Relaxed structures from a DFT study of these cases:
- N on Si's site with added H near the interface of pseudomorphic Si0.5Ge0.5 on Si(001)
- N on Si's site near the interface of pseudomorphic Si0.5Ge0.5 on Si(001)

They can include metastable forms and reference structures, such as a clean host or a free molecule. Learned potentials proposed many of the starting structures, and made any amorphous part.

A periodic cell (Ge60HNSi179, charge +1, net moment 1 μB), relaxed in HSE06:
241
Lattice="12.174 0 0 0 12.174 0 0 0 33.1968" pbc="T T T"
Ge 7.905 0.604 0.688
Si 11.588 1.826 0.67
Si 3.04 3.028 0.727
Si 6.664 4.275 0.667
Ge 10.34 5.479 0.666
Ge 1.83 6.676 0.714
Si 5.46 7.976 0.686
Ge 9.114 9.171 0.702
Ge 0.628 10.32 0.697
Si 4.265 11.58 0.723
Ge 0.023 0.028 2.11
Si 3.65 1.212 2.109
Ge 7.244 2.46 2.106
Ge 10.994 3.633 2.098
Si 2.411 4.818 2.11
Ge 6.069 6.118 2.051
Ge 9.785 7.324 2.131
Si 1.227 8.502 2.123
Si 4.891 9.771 2.095
Si 8.476 10.969 2.126
Si 1.864 0.614 3.514
Si 5.442 1.789 3.516
Ge 9.124 3.042 3.521
Si 0.626 4.256 3.52
Ge 4.228 5.473 3.5
Ge 7.897 6.73 3.527
Si 11.639 7.878 3.519
Ge 3.057 9.149 3.508
Si 6.68 10.363 3.51
Ge 10.317 11.557 3.508
Ge 1.224 2.425 4.944
Ge 4.863 3.614 4.945
Si 0.025 6.061 4.888
Si 3.646 7.302 4.902
Si 7.284 8.563 4.897
Ge 10.994 9.699 4.907
Si 2.466 11.002 4.905
Si 6.079 12.169 4.899
Ge 9.723 1.21 4.993
Ge 8.496 4.871 4.967
Si 7.849 0.608 6.328
Ge 10.398 5.468 6.35
Ge 1.846 6.649 6.315
Ge 5.475 7.893 6.292
Ge 9.124 9.08 6.324
Ge 0.647 10.412 6.338
Si 4.267 11.589 6.276
Si 11.579 1.806 6.378
Si 3.039 3.046 6.368
Si 6.689 4.207 6.359
Ge 3.659 1.203 7.746
Si 7.268 2.401 7.721
Si 10.998 3.615 7.729
Ge 1.201 8.51 7.741
Ge 4.852 9.768 7.7
Ge 8.555 10.979 7.724
Si 0.012 0.031 7.79
Si 2.468 4.837 7.752
Ge 6.084 6.039 7.757
Si 9.723 7.267 7.762
Si 5.49 1.847 9.146
Ge 9.14 2.991 9.084
Si 7.927 6.675 9.126
Ge 6.705 10.352 9.149
Si 10.389 11.531 9.144
Si 1.824 0.606 9.167
Ge 0.638 4.219 9.164
Si 4.249 5.423 9.158
Ge 11.53 7.88 9.193
Ge 3.036 9.136 9.182
Si 4.838 3.615 10.538
Ge 8.524 4.847 10.518
Si 2.404 10.982 10.541
Ge 6.118 0.045 10.577
Ge 9.757 1.159 10.565
Si 1.276 2.397 10.584
Si 0.044 6.05 10.577
Ge 3.661 7.245 10.586
Ge 7.318 8.479 10.565
Si 10.922 9.736 10.559
Ge 0.591 10.345 11.949
Ge 4.223 11.583 11.95
Si 7.948 0.591 12.013
Ge 11.628 1.77 11.997
Si 3.063 3.027 11.968
Ge 6.677 4.187 11.951
Ge 10.381 5.444 11.958
Si 1.829 6.615 11.983
Si 5.497 7.858 11.968
Si 9.132 9.159 11.959
Ge 4.894 9.704 13.338
Si 3.653 1.231 13.358
Si 7.344 2.392 13.381
Ge 10.96 3.605 13.442
Si 2.447 4.824 13.374
Ge 6.061 6.041 13.402
Ge 9.709 7.309 13.354
Ge 1.223 8.467 13.357
Si 8.575 10.953 13.361
Si 0.013 12.118 13.429
Ge 1.872 0.572 14.792
Ge 5.487 1.806 14.769
Si 9.094 2.994 14.817
Si 0.652 4.24 14.768
Si 4.228 5.429 14.805
Si 7.927 6.604 14.76
Ge 11.541 7.921 14.816
Ge 3.079 9.056 14.807
Ge 6.746 10.348 14.767
Si 10.362 11.525 14.777
Ge 7.346 8.436 16.146
Ge 9.696 1.134 16.23
Ge 1.22 2.431 16.208
Si 4.864 3.635 16.174
Si 8.528 4.823 16.165
Ge 0.038 6.044 16.193
Si 3.675 7.234 16.208
Si 10.958 9.766 16.208
Si 6.085 12.151 16.186
Ge 2.505 10.902 16.279
Si 6.702 4.206 17.519
Si 10.35 5.409 17.542
Si 11.545 1.795 17.591
Si 3.082 3.023 17.578
Si 1.873 6.679 17.591
Si 5.522 7.833 17.552
Si 9.157 9.062 17.56
Si 0.595 10.333 17.595
Si 7.825 0.487 17.651
Si 4.394 11.521 17.667
Si 3.64 1.188 18.947
Si 7.284 2.4 18.925
Si 10.946 3.622 18.935
Si 2.457 4.847 18.939
Si 6.113 6.016 18.902
Si 9.819 7.255 18.893
Si 1.309 8.535 18.929
Si 12.089 12.134 18.943
Si 5.144 9.66 18.99
Si 8.341 10.732 18.994
N 6.829 9.939 19.993
Si 7.951 6.679 20.209
Si 1.774 0.598 20.284
Si 5.433 1.903 20.29
Si 9.104 3.045 20.28
Si 0.607 4.256 20.279
Si 4.271 5.502 20.286
Si 11.628 7.913 20.276
Si 3.174 9.174 20.296
Si 10.215 11.511 20.303
H 6.554 10.753 20.591
Si 7.28 8.608 21.374
Si 9.708 1.222 21.642
Si 1.205 2.438 21.642
Si 8.517 4.887 21.638
Si 0.009 6.085 21.639
Si 3.646 7.32 21.64
Si 10.97 9.734 21.63
Si 2.444 10.976 21.637
Si 4.85 3.708 21.672
Si 5.988 0.294 21.856
Si 5.5 8.013 22.89
Si 9.065 9.192 22.887
Si 11.546 1.836 22.991
Si 3.022 3.068 23.006
Si 6.694 4.304 23.003
Si 10.341 5.5 22.987
Si 1.82 6.713 23
Si 0.612 10.363 22.991
Si 7.925 0.68 23.063
Si 4.203 11.614 23.056
Si 6.105 6.175 24.302
Si 9.682 7.351 24.291
Si 4.871 9.769 24.342
Si 8.503 10.973 24.344
Si 12.166 0.017 24.351
Si 3.619 1.274 24.4
Si 7.3 2.507 24.401
Si 10.946 3.674 24.352
Si 2.426 4.897 24.361
Si 1.206 8.541 24.351
Si 1.794 0.643 25.736
Si 5.47 1.862 25.729
Si 9.138 3.085 25.741
Si 0.594 4.29 25.713
Si 4.271 5.534 25.677
Si 7.906 6.733 25.704
Si 11.522 7.953 25.675
Si 3.039 9.15 25.699
Si 6.686 10.371 25.713
Si 10.336 11.578 25.705
Si 6.08 0.025 27.073
Si 9.732 1.234 27.073
Si 1.198 2.474 27.086
Si 4.871 3.706 27.061
Si 8.516 4.911 27.081
Si 12.141 6.126 27.052
Si 3.642 7.33 27.063
Si 7.295 8.547 27.073
Si 10.942 9.761 27.071
Si 2.431 10.979 27.063
Si 7.904 0.628 28.433
Si 11.555 1.847 28.44
Si 3.042 3.084 28.421
Si 6.691 4.286 28.436
Si 10.34 5.509 28.44
Si 1.806 6.726 28.414
Si 5.467 7.928 28.425
Si 9.119 9.154 28.437
Si 0.606 10.368 28.421
Si 4.253 11.587 28.427
Si 0.009 0.019 29.789
Si 3.647 1.247 29.779
Si 7.293 2.45 29.795
Si 10.947 3.673 29.795
Si 2.424 4.902 29.783
Si 6.072 6.105 29.793
Si 9.723 7.327 29.799
Si 1.211 8.549 29.785
Si 4.862 9.755 29.779
Si 8.513 10.98 29.797
Si 0.613 4.269 31.146
Si 11.558 7.935 31.14
Si 3.045 9.147 31.146
Si 6.679 10.363 31.145
Si 10.354 11.587 31.141
Si 1.837 0.623 31.156
Si 5.461 1.844 31.156
Si 9.123 3.053 31.151
Si 4.249 5.498 31.159
Si 7.892 6.712 31.155
Si 6.051 0.004 32.506
Si 9.764 1.234 32.51
Si 1.233 2.447 32.522
Si 4.837 3.662 32.527
Si 8.477 4.868 32.499
Si 0.001 6.103 32.479
Si 3.663 7.333 32.515
Si 7.273 8.538 32.508
Si 10.953 9.76 32.493
Si 2.472 10.972 32.517

A periodic cell (Ge60HNSi179), relaxed in HSE06:
241
Lattice="12.174 0 0 0 12.174 0 0 0 33.1968" pbc="T T T"
Ge 7.905 0.608 0.685
Si 11.587 1.83 0.668
Si 3.039 3.031 0.725
Si 6.662 4.279 0.665
Ge 10.338 5.483 0.664
Ge 1.829 6.679 0.712
Si 5.458 7.98 0.684
Ge 9.113 9.175 0.7
Ge 0.628 10.324 0.695
Si 4.264 11.584 0.72
Ge 0.023 0.031 2.109
Si 3.649 1.215 2.107
Ge 7.243 2.463 2.104
Ge 10.993 3.636 2.096
Si 2.41 4.821 2.109
Ge 6.068 6.121 2.051
Ge 9.783 7.327 2.13
Si 1.226 8.505 2.122
Si 4.89 9.774 2.094
Si 8.475 10.972 2.125
Si 1.864 0.615 3.514
Si 5.442 1.789 3.516
Ge 9.124 3.043 3.52
Si 0.626 4.257 3.519
Ge 4.228 5.473 3.5
Ge 7.897 6.731 3.527
Si 11.638 7.879 3.519
Ge 3.057 9.149 3.508
Si 6.68 10.364 3.51
Ge 10.317 11.558 3.508
Ge 1.225 2.425 4.945
Ge 4.864 3.613 4.946
Si 0.026 6.061 4.889
Si 3.646 7.302 4.903
Si 7.284 8.563 4.899
Ge 10.994 9.698 4.907
Si 2.466 11.002 4.906
Si 6.079 12.169 4.9
Ge 9.723 1.21 4.994
Ge 8.497 4.871 4.968
Si 7.85 0.605 6.33
Ge 1.847 6.647 6.317
Ge 5.476 7.891 6.294
Ge 9.125 9.078 6.327
Ge 0.648 10.408 6.34
Si 4.268 11.586 6.278
Si 11.58 1.804 6.379
Si 3.04 3.043 6.369
Si 6.691 4.204 6.36
Ge 10.399 5.466 6.352
Ge 3.661 1.199 7.749
Si 7.27 2.397 7.724
Si 11 3.611 7.732
Ge 1.202 8.506 7.746
Ge 4.853 9.765 7.704
Ge 8.555 10.976 7.728
Si 0.012 0.027 7.792
Si 2.47 4.833 7.754
Ge 6.087 6.035 7.76
Si 9.724 7.264 7.766
Si 5.493 1.84 9.15
Ge 9.144 2.984 9.089
Si 7.93 6.669 9.131
Si 10.391 11.526 9.149
Si 1.826 0.599 9.169
Ge 0.64 4.213 9.168
Si 4.253 5.416 9.16
Ge 11.531 7.874 9.199
Ge 3.038 9.131 9.187
Ge 6.706 10.347 9.155
Si 4.842 3.607 10.542
Ge 8.527 4.84 10.523
Si 2.406 10.976 10.547
Ge 6.12 0.039 10.584
Ge 9.761 1.152 10.574
Si 1.276 2.389 10.586
Si 0.045 6.042 10.582
Ge 3.667 7.237 10.588
Ge 7.321 8.473 10.572
Si 10.924 9.731 10.565
Si 7.952 0.582 12.021
Ge 11.634 1.761 12.006
Si 3.065 3.013 11.969
Ge 6.681 4.177 11.956
Ge 10.384 5.433 11.966
Si 1.835 6.605 11.984
Si 5.499 7.85 11.976
Si 9.136 9.151 11.966
Ge 0.593 10.338 11.957
Ge 4.226 11.572 11.958
Si 3.656 1.221 13.365
Si 7.346 2.381 13.389
Si 2.446 4.808 13.372
Ge 6.065 6.031 13.406
Ge 9.713 7.299 13.36
Ge 1.235 8.458 13.358
Ge 4.9 9.695 13.35
Si 8.578 10.944 13.371
Si 0.02 12.111 13.442
Ge 10.959 3.592 13.455
Ge 1.884 0.554 14.809
Ge 5.491 1.792 14.778
Si 9.095 2.973 14.833
Si 0.657 4.227 14.776
Si 4.227 5.409 14.8
Si 7.929 6.594 14.767
Ge 11.555 7.905 14.811
Ge 3.083 9.049 14.819
Ge 6.753 10.334 14.782
Si 10.367 11.516 14.786
Ge 1.222 2.417 16.217
Si 4.866 3.623 16.179
Si 8.527 4.81 16.171
Ge 0.042 6.032 16.2
Si 3.678 7.211 16.199
Ge 7.353 8.419 16.162
Si 10.978 9.748 16.2
Si 6.089 12.142 16.201
Ge 9.682 1.11 16.256
Ge 2.531 10.894 16.308
Si 6.702 4.191 17.529
Si 10.35 5.401 17.547
Si 5.506 7.822 17.545
Si 9.182 9.065 17.55
Si 11.544 1.779 17.598
Si 3.086 3.01 17.587
Si 1.878 6.676 17.594
Si 0.603 10.326 17.6
Si 7.818 0.441 17.69
Si 4.427 11.491 17.707
Si 7.271 2.379 18.935
Si 10.944 3.61 18.938
Si 2.462 4.843 18.943
Si 6.123 6.013 18.9
Si 9.82 7.251 18.891
Si 1.336 8.539 18.94
Si 3.652 1.18 18.96
Si 5.263 9.636 19.023
Si 8.264 10.639 19.024
Si 12.07 12.118 18.956
N 6.904 9.715 19.822
Si 7.961 6.659 20.224
Si 1.769 0.592 20.283
Si 5.42 1.928 20.325
Si 9.102 3.02 20.28
Si 0.607 4.254 20.278
Si 4.273 5.519 20.286
Si 11.636 7.915 20.27
Si 3.223 9.194 20.285
Si 10.171 11.485 20.292
H 6.38 11.284 20.981
Si 7.267 8.648 21.26
Si 9.695 1.201 21.645
Si 1.203 2.436 21.642
Si 8.522 4.864 21.632
Si 0.009 6.088 21.636
Si 3.648 7.339 21.637
Si 10.967 9.734 21.628
Si 2.46 10.981 21.641
Si 4.842 3.735 21.676
Si 6 0.254 21.825
Si 5.522 8.049 22.85
Si 9.031 9.203 22.844
Si 11.537 1.838 22.984
Si 3.014 3.084 23.009
Si 6.691 4.323 23.006
Si 10.337 5.505 22.981
Si 1.82 6.725 22.993
Si 0.614 10.37 22.979
Si 7.902 0.717 23.079
Si 4.196 11.661 23.074
Si 12.164 0.023 24.346
Si 10.943 3.681 24.347
Si 6.104 6.21 24.28
Si 9.666 7.372 24.265
Si 1.202 8.551 24.345
Si 4.867 9.789 24.321
Si 8.495 10.988 24.322
Si 3.602 1.294 24.414
Si 7.299 2.533 24.413
Si 2.42 4.913 24.36
Si 1.783 0.658 25.74
Si 5.463 1.881 25.734
Si 9.136 3.103 25.745
Si 0.589 4.301 25.71
Si 4.275 5.553 25.662
Si 7.904 6.747 25.693
Si 11.509 7.963 25.658
Si 3.041 9.162 25.686
Si 6.682 10.383 25.699
Si 10.327 11.585 25.691
Si 12.132 6.14 27.042
Si 6.077 0.035 27.065
Si 9.728 1.242 27.065
Si 1.189 2.486 27.088
Si 4.867 3.725 27.057
Si 8.514 4.929 27.079
Si 3.639 7.343 27.054
Si 7.292 8.561 27.064
Si 10.937 9.77 27.061
Si 2.429 10.988 27.055
Si 7.901 0.636 28.427
Si 11.547 1.856 28.439
Si 3.038 3.097 28.417
Si 6.689 4.299 28.433
Si 10.337 5.523 28.438
Si 1.802 6.736 28.403
Si 5.465 7.938 28.417
Si 9.115 9.164 28.43
Si 0.603 10.375 28.412
Si 4.25 11.595 28.42
Si 0.006 0.026 29.783
Si 3.645 1.256 29.773
Si 7.29 2.46 29.789
Si 10.941 3.683 29.792
Si 2.419 4.913 29.778
Si 6.069 6.117 29.79
Si 9.72 7.339 29.797
Si 1.208 8.557 29.779
Si 4.86 9.763 29.773
Si 8.511 10.989 29.792
Si 9.119 3.061 31.149
Si 0.609 4.276 31.143
Si 11.557 7.943 31.137
Si 3.042 9.154 31.141
Si 6.677 10.37 31.141
Si 10.352 11.593 31.137
Si 1.835 0.63 31.15
Si 5.458 1.851 31.151
Si 4.245 5.506 31.155
Si 7.89 6.72 31.153
Si 6.049 0.01 32.502
Si 9.762 1.24 32.507
Si 1.231 2.453 32.518
Si 4.834 3.668 32.523
Si 8.474 4.875 32.497
Si 12.172 6.109 32.476
Si 3.661 7.34 32.512
Si 7.271 8.545 32.506
Si 10.952 9.767 32.491
Si 2.471 10.978 32.513

A periodic cell (Ge60HSi180, charge -1), relaxed in r2SCAN:
241
Lattice="12.174 0 0 0 12.174 0 0 0 33.1968" pbc="T T T"
Ge 7.898 0.595 0.7
Si 11.581 1.814 0.688
Si 3.039 3.021 0.74
Si 6.67 4.268 0.684
Ge 10.343 5.469 0.678
Ge 1.829 6.669 0.722
Si 5.46 7.964 0.694
Ge 9.11 9.161 0.707
Ge 0.621 10.31 0.705
Si 4.261 11.572 0.731
Ge 0.018 0.017 2.119
Si 3.647 1.206 2.119
Ge 7.244 2.453 2.117
Ge 10.992 3.627 2.109
Si 2.409 4.816 2.119
Ge 6.071 6.112 2.061
Ge 9.781 7.317 2.134
Si 1.223 8.496 2.128
Si 4.888 9.763 2.101
Si 8.475 10.961 2.131
Si 1.857 0.613 3.519
Si 5.439 1.792 3.524
Ge 9.121 3.042 3.526
Si 0.622 4.257 3.527
Ge 4.225 5.477 3.504
Ge 7.895 6.731 3.532
Si 11.63 7.88 3.522
Ge 3.052 9.149 3.512
Si 6.677 10.363 3.515
Ge 10.312 11.555 3.514
Ge 1.22 2.427 4.947
Ge 4.857 3.621 4.946
Si 0.019 6.066 4.892
Si 3.643 7.306 4.904
Si 7.282 8.564 4.901
Ge 10.988 9.701 4.91
Si 2.462 11.003 4.908
Si 6.076 12.172 4.904
Ge 9.72 1.212 4.994
Ge 8.492 4.873 4.967
Si 7.846 0.617 6.33
Ge 10.389 5.478 6.349
Ge 1.84 6.661 6.314
Ge 5.47 7.905 6.291
Ge 9.117 9.091 6.325
Ge 0.64 10.419 6.335
Si 4.262 11.597 6.28
Si 11.571 1.816 6.376
Si 3.033 3.056 6.366
Si 6.681 4.22 6.355
Ge 3.655 1.216 7.745
Si 7.26 2.415 7.718
Si 10.988 3.627 7.726
Si 2.46 4.851 7.748
Ge 1.201 8.524 7.737
Ge 4.849 9.778 7.701
Ge 8.547 10.989 7.724
Si 0.005 0.039 7.784
Ge 6.079 6.053 7.752
Si 9.716 7.28 7.758
Si 5.482 1.865 9.145
Ge 9.126 3.017 9.078
Si 4.243 5.444 9.149
Si 7.918 6.694 9.122
Ge 6.697 10.369 9.148
Si 10.378 11.55 9.139
Si 1.818 0.621 9.159
Ge 0.626 4.24 9.156
Ge 11.524 7.904 9.179
Ge 3.033 9.154 9.177
Ge 9.736 1.184 10.549
Si 4.834 3.642 10.534
Ge 8.514 4.872 10.515
Si 2.403 11 10.534
Ge 6.106 0.063 10.573
Si 1.264 2.418 10.569
Si 0.033 6.078 10.559
Ge 3.66 7.265 10.578
Ge 7.312 8.498 10.561
Si 10.915 9.755 10.55
Ge 10.371 5.492 11.941
Ge 0.586 10.366 11.932
Ge 4.215 11.604 11.949
Si 7.934 0.62 12.004
Ge 11.603 1.807 11.966
Si 3.052 3.049 11.955
Ge 6.667 4.222 11.951
Si 1.821 6.639 11.962
Si 5.49 7.885 11.963
Si 9.124 9.185 11.953
Ge 1.219 8.486 13.334
Ge 4.887 9.727 13.336
Si 3.647 1.259 13.35
Si 7.332 2.424 13.372
Ge 10.959 3.655 13.404
Si 2.436 4.849 13.358
Ge 6.059 6.08 13.405
Ge 9.693 7.343 13.357
Si 8.559 10.981 13.352
Si 12.159 12.154 13.381
Ge 1.828 0.616 14.739
Ge 5.482 1.832 14.771
Si 9.1 3.064 14.772
Si 0.639 4.273 14.754
Si 4.216 5.453 14.787
Si 7.909 6.668 14.782
Ge 11.543 7.948 14.795
Ge 3.063 9.079 14.787
Ge 6.734 10.38 14.765
Si 10.356 11.559 14.751
Si 6.085 0.005 16.19
Ge 9.724 1.22 16.152
Ge 1.219 2.465 16.186
Si 4.865 3.672 16.17
Si 8.519 4.869 16.158
Ge 0.015 6.069 16.184
Si 3.657 7.251 16.19
Ge 7.318 8.495 16.187
Si 10.945 9.787 16.181
Ge 2.443 10.951 16.196
Si 6.694 4.275 17.527
Si 7.891 0.602 17.559
Si 11.552 1.833 17.569
Si 3.077 3.054 17.564
Si 10.327 5.459 17.55
Si 1.849 6.697 17.577
Si 5.457 7.894 17.562
Si 9.158 9.142 17.566
Si 0.582 10.353 17.565
Si 4.29 11.569 17.572
Si 12.165 0.008 18.921
Si 3.663 1.222 18.923
Si 7.3 2.449 18.899
Si 10.947 3.654 18.927
Si 2.445 4.866 18.93
Si 6.09 6.081 18.921
Si 9.758 7.301 18.91
Si 1.215 8.526 18.919
Si 4.87 9.73 18.921
Si 8.52 10.958 18.923
Si 1.824 0.61 20.273
Si 5.488 1.839 20.276
Si 9.12 3.045 20.279
Si 0.608 4.266 20.282
Si 4.265 5.477 20.289
Si 7.927 6.697 20.267
Si 11.574 7.906 20.288
Si 3.04 9.137 20.282
Si 6.699 10.339 20.283
Si 10.345 11.565 20.287
Si 6.093 0.009 21.628
Si 9.731 1.22 21.64
Si 1.215 2.434 21.635
Si 4.871 3.654 21.65
Si 8.524 4.875 21.641
Si 3.643 7.302 21.64
Si 7.322 8.513 21.637
Si 10.971 9.74 21.648
Si 2.421 10.961 21.64
Si 0.019 6.09 21.657
Si 7.915 0.602 23.003
Si 11.561 1.826 22.996
Si 3.038 3.041 23
Si 6.698 4.267 23.006
Si 10.353 5.484 23.002
Si 1.824 6.732 23.031
Si 5.484 7.907 22.974
Si 9.142 9.13 23.004
Si 0.624 10.319 23.027
Si 4.26 11.576 22.971
Si 4.906 9.753 24.293
Si 0 12.172 24.349
Si 3.651 1.214 24.359
Si 7.305 2.432 24.359
Si 10.956 3.653 24.361
Si 2.428 4.873 24.351
Si 6.082 6.091 24.366
Si 9.756 7.309 24.371
Si 1.334 8.565 24.447
Si 8.527 10.954 24.369
Si 1.807 0.632 25.713
Si 5.482 1.815 25.72
Si 9.13 3.039 25.722
Si 0.604 4.278 25.723
Si 4.253 5.449 25.718
Si 7.919 6.694 25.721
Si 11.601 7.934 25.701
Si 6.686 10.337 25.709
Si 10.355 11.567 25.717
Si 3.295 9.216 25.905
H 4.605 9.649 26.881
Si 9.736 1.212 27.084
Si 1.212 2.454 27.079
Si 4.871 3.635 27.08
Si 8.513 4.862 27.082
Si 12.157 6.103 27.078
Si 3.639 7.234 27.103
Si 7.285 8.512 27.074
Si 10.944 9.734 27.076
Si 2.387 11.012 27.101
Si 6.075 12.157 27.07
Si 7.897 0.603 28.433
Si 11.565 1.828 28.442
Si 3.042 3.043 28.446
Si 6.69 4.253 28.448
Si 10.338 5.477 28.44
Si 1.806 6.678 28.45
Si 5.459 7.898 28.427
Si 9.113 9.124 28.431
Si 0.581 10.361 28.442
Si 4.245 11.561 28.429
Si 12.172 0.006 29.812
Si 3.655 1.215 29.803
Si 7.293 2.422 29.807
Si 10.955 3.651 29.804
Si 2.432 4.866 29.811
Si 6.082 6.084 29.803
Si 9.723 7.302 29.8
Si 1.215 8.532 29.792
Si 4.855 9.729 29.777
Si 8.508 10.954 29.798
Si 11.558 7.917 31.144
Si 6.669 10.344 31.148
Si 1.834 0.607 31.173
Si 5.46 1.833 31.175
Si 9.125 3.035 31.16
Si 0.614 4.246 31.168
Si 4.261 5.477 31.174
Si 7.898 6.688 31.166
Si 3.046 9.132 31.159
Si 10.34 11.573 31.155
Si 9.756 1.22 32.526
Si 1.228 2.427 32.542
Si 4.843 3.65 32.548
Si 8.486 4.852 32.513
Si 0.002 6.09 32.49
Si 3.664 7.316 32.523
Si 7.273 8.522 32.512
Si 10.949 9.744 32.499
Si 2.466 10.956 32.53
Si 6.051 12.162 32.514
